Crystal & Symmetry & System & Method & Remark & Specific surface energy [J/m^2] \\
\hline
AgAlO2 & P63/mmc & (10-10) surface, 7.5 Å film & SG4 & doubtful: it includes the strain energy of another functional's geometry & 0.99 \\